DFT results

According to DD-r2SCANH, a neutral missing F atom (v_F) (site 2 of 5) in Ag3PtF7 (space group Cm) (33-atom supercell) has a calculated occupied-unoccupied gap of 2.767 eV, a total magnetization of the cell of 1 Bohr magnetons and a largest local magnetic moment (spin contribution) of 0.488 Bohr magnetons.

At the optB88-vdW level, In2Al6AsSb7 (space group P3m1) shows a calculated occupied-unoccupied gap of 0.062 eV.

According to r2SCAN+rVV10, Ga-site Zn (Zn_Ga) (site 3 of 3) in Ga3B2P5 (space group R3m) (substituted fraction x = 1/9) has a calculated occupied-unoccupied gap of 0.000 eV.

According to r2SCAN+rVV10, Si5Ge2Sn3 (space group Imm2) has a calculated occupied-unoccupied gap of 0.097 eV.

According to DFT-HSE06, Mn-site Ge (Ge_Mn) in YMn3Al4O12 (space group Im-3) (substituted fraction x = 1/6) (remark: not the ground state) has a calculated occupied-unoccupied gap of 1.813 eV, a total magnetization of the cell of 21 Bohr magnetons and a largest local magnetic moment (spin contribution) of 4.558 Bohr magnetons.

At the HSE06+D3(BJ) level, As substituting for Se (next to 3 Bi) in Ca2Bi2Se5 (space group P-3m1) (5% As) shows a calculated occupied-unoccupied gap of 0.000 eV.

At the BEEF-vdW level, a neutral missing Ga atom (v_Ga) in GaAlAsSb (space group P-4m2) (32-atom supercell) shows a calculated occupied-unoccupied gap of 0.000 eV.

At the DD-RSH-CAM level, Si-site As (As_Si) in Sr3VSi2O8 (space group P-3m1) (substituted fraction x = 1/6) shows a calculated occupied-unoccupied gap of 2.644 eV, a total magnetization of the cell of 8 Bohr magnetons and a largest local magnetic moment (spin contribution) of 2.326 Bohr magnetons.

According to DFT-PBEsol, S-site P (P_S) (site 3 of 3) in Ba2HgS3 (space group Pnma) (dopant: P, 8.33%) has a calculated occupied-unoccupied gap of 0.030 eV.

According to DFT-PBEsol, Pb3Sn2Se4Te (space group Cm) has a calculated occupied-unoccupied gap of 0.082 eV.

According to SOGGA, Cu-site Re (Re_Cu) (site 1 of 2) in kesterite-type Cu2ZnSnSe4 (substituted fraction x = 1/10) has a calculated occupied-unoccupied gap of 0.000 eV.

According to AM05, a neutral Sb antisite on the In site (Sb_In) (site 7 of 8) in In4P2AsSb (space group Pm) (32-atom supercell) has a calculated occupied-unoccupied gap of 0.000 eV.